Calculated properties

RPBE//rev-vdW-DF2 run on reaction Ir(MeCp)* → Ir* + (MeCp)* on Ir(111) (remark: this method puts whole depositions too far uphill) finished: ΔE_rxn (species adsorbed separately) = 1.44 eV
rev-vdW-DF2//r2SCAN+rVV10 run on methylated a-SiO₂ (SiOCH model) with 2.8 Si-CH₃ and 1.4 OH per nm², reaction O-H* + MoO2Br2 → O-MoO2Br* + HBr, 1.45 nm² cell (remark: not checked against measurements; one patch of a glass that a learned potential made; the slab may have a lower form) finished: E(adsorbed products) − E(separated reactants) = -0.27 eV, overall reaction energy, separated reactants to separated products = 0.03 eV, ΔE_des (gaseous product) = 0.30 eV
optB88-vdW//rev-vdW-DF2 run on the reaction RuF5* + Zn* → RuF4* + ZnF* on Ru(0001) (remark: this method puts whole depositions too far uphill) finished: ΔE_rxn (species adsorbed separately) = -0.55 eV
rev-vdW-DF2//r2SCAN+rVV10 run on bare molybdenum(110), reaction MoCl5 → MoCl4* + Cl* at a full inhibitor layer of trimethylamine (bound by NMe3 → C3H8N* + ½ H2; 3.3 per nm²), less one molecule per cell,, 1.54 nm² cell (remark: not checked against measurements; other bonds change too) finished: E(adsorbed products) − E(separated reactants) = -6.61 eV
rev-vdW-DF2 run on *AlI₂ → *AlI + *I on theta-CuAl₂(001) (Al-terminated) (remark: this method puts whole depositions too far uphill) finished: ΔE_rxn (species adsorbed separately) = 0.15 eV
ωB97M-V//r2SCAN+rVV10 run on H-passivated Si(100)-2×1 with each dimer atom bonded to one H, reaction Si-H* + SiH2I2 → Si-I* + SiH3I, 1.18 nm² cell (remark: not checked against measurements) finished: E(adsorbed products) − E(separated reactants) = -0.62 eV, overall reaction energy, separated reactants to separated products = -0.29 eV, ΔE_des (gaseous product) = 0.33 eV
r2SCAN+rVV10//rev-vdW-DF2 run on the reaction CH2NH* → CH2N* + H* on Si-terminated hexagonal MoSi2(10-11) (remark: not checked against measurements) finished: ΔE_rxn (species adsorbed separately) = 0.12 eV
ωB97M-V//r2SCAN+rVV10 run on otherwise H-covered 4H-SiC(0001), reaction BH2* → BH* + H* (decomposition of an adsorbed fragment; the group's H moves to a surface Si atom that is two bonds from its site) at two neighbouring top atoms (Si-BH2 and bare Si), 0.98 nm² cell (remark: not checked against measurements) finished: E_rxn = 0.40 eV
rev-vdW-DF2//r2SCAN+rVV10 run on amorphous HfO2 with 6.7 OH per nm², reaction Si(nPr)(OMe)3 → Si(nPr)(OMe)2* + OMe* (with further changes of bonds; Si(nPr)(OMe)3 = trimethoxy(propyl)silane), 1.19 nm² cell (remark: not checked against measurements; one patch of a glass that a learned potential made; other bonds change too) finished: E(adsorbed products) − E(separated reactants) = -1.70 eV
RPBE//rev-vdW-DF2 run on elementary step CH₃CH* + * → CH₃C* + H* on Co(0001) (remark: not checked against measurements) finished: ΔE_rxn (species adsorbed separately) = -0.54 eV
RPBE//r2SCAN+rVV10 run on bare tungsten(110), reaction Hf(NMe2)4 → Hf(NMe2)3* + NMe2* (Hf(NMe2)4 = tetrakis(dimethylamido)hafnium), 1.13 nm² cell (remark: not checked against measurements) finished: E(adsorbed products) − E(separated reactants) = -0.40 eV
optB88-vdW//rev-vdW-DF2 run on SiH₂F₂* dissociation into SiHF₂* and H* on the Si-terminated C49-TiSi₂(021) surface (a < c < b) (remark: not checked against measurements) finished: ΔE_rxn (species adsorbed separately) = -0.85 eV
optB88-vdW//rev-vdW-DF2 run on elementary step CH₂C(O)CHNCH₂O* + * → CH₂C(O)CHNCHO* + H* on Cu(111) (remark: not checked against measurements) finished: ΔE_rxn (species adsorbed separately) = 0.09 eV
rev-vdW-DF2//r2SCAN+rVV10 run on (0001) face of beta-Si₃N₄ bearing 6.0 fluorine atoms and 6.0 NH per square nanometer, ligand transfer F* + Sn(acac)2 → acac* + SnF(acac), which hands acac to a top Si atom (originally bonded to 3 N and 1 F), 1.50 nm² cell (remark: not checked against measurements; the product has a lower form) finished: overall reaction energy, separated reactants to separated products = 0.79 eV, energy to desorb the gaseous product = 0.92 eV
rev-vdW-DF2//r2SCAN+rVV10 run on bare TiN(100) slab, reaction [C4H9S]* + ZrCl4 → Cl* + [C4H9S]ZrCl3* at a full inhibitor layer of butanethiol (bound by BuSH → C4H9S* + ½ H2; 5.6 per nm²), less one molecule per cell,, 1.78 nm² cell (remark: not checked against measurements; in the adsorbed product the ligand only bridges to the surface; other bonds change too; the reference layer relaxed to a lower form) finished: E(adsorbed products) − E(separated reactants) = -0.73 eV
RPBE//rev-vdW-DF2 run on C₂H₅* → CH₃* + CH₂* on Rh(111) (remark: not checked against measurements) finished: ΔE_rxn (species adsorbed separately) = 0.40 eV
rev-vdW-DF2 run on the reaction CH3C(CH)NCHCHNC(CH3)CH3* → CH3C(CH)NCHCHNC(CH2)CH3* + H* on Al/Ni-terminated NiAl(110) (remark: not checked against measurements) finished: ΔE_rxn (species adsorbed separately) = 0.14 eV
HSE06-D3(BJ)//r2SCAN+rVV10 run on hydroxylated monoclinic ZrO2(-111), with 4.5 bridging OH per nm², reaction [C4H9S]* + Ru(EtCp)2 → EtCp* + [C4H9S]Ru(EtCp) (Ru(EtCp)2 = bis(ethylcyclopentadienyl)ruthenium) at a full inhibitor layer of butanethiol (bound by BuSH + OH* → C4H9S* + H2O; 3.0 per nm²), 1.33 nm² cell (remark: not checked against measurements) finished: overall reaction energy, separated reactants to separated products = 3.23 eV
r2SCAN+rVV10//rev-vdW-DF2 run on splitting of surface-bound C₂H₄ into 2 surface-bound CH₂ fragments on aluminum-terminated RuAl(100) (remark: not checked against measurements) finished: ΔE_rxn (species adsorbed separately) = 0.88 eV
RPBE//rev-vdW-DF2 run on PH₃* ⟶ PH₂* + H* at the Si-terminated (011) facet of RhSi (MnP structure type, lattice constants b < a < c) (remark: not checked against measurements) finished: ΔE_rxn (species adsorbed separately) = -0.24 eV
ωB97M-V//r2SCAN+rVV10 run on amorphous Al₂O₃ with 7.2 OH sites per square nanometer on which Ru(dmbd)(CO)₃ has released CO to leave adsorbed Ru(dmbd)(CO)₂, reaction Ru(dmbd)(CO)2* + H2 → RuH(CO)2(dmbd·H)*, 1.11 nm² cell (remark: not checked against measurements; one patch of a glass that a learned potential made; the slab has a lower form) finished: E(adsorbed products) − E(separated reactants) = 0.00 eV
rev-vdW-DF2//r2SCAN+rVV10 run on native oxide of molybdenum, modeled as amorphous MoO₃ with 4.1 OH per nm², reaction [C6H6N]* + MoCl5 → Cl* + [C6H6N]MoCl4 at a full inhibitor layer of aniline (bound by aniline + OH* → C6H6N* + H2O; 2.7 per nm²), 1.46 nm² cell (remark: not checked against measurements; a structure isn't fully relaxed; one patch of a glass that a learned potential made) finished: overall reaction energy, separated reactants to separated products = 0.22 eV
r2SCAN+rVV10 run on clean Ge(100)-p(2×2) surface with buckled dimers, etch step F2(g) → 2 F (each on 1 Ge) (F2 breaking its F-F bond), 1.28 nm² cell (remark: not checked against measurements) finished: energy of the product state with respect to the non-interacting reactants = -7.59 eV
r2SCAN+rVV10 run on adsorbate-free Re(0001), etch step CCl4(g) → CCl3 (on 2 Re) + Cl (on 3 Re), where the CCl3 is held only through its Cl, with no bond from its C to the surface (CCl4 breaking its C-Cl bond), 1.05 nm² cell (remark: not checked against measurements; a far lower form of the product probably exists) finished: reaction energy ΔE_r from the isolated reactants to the product = -2.45 eV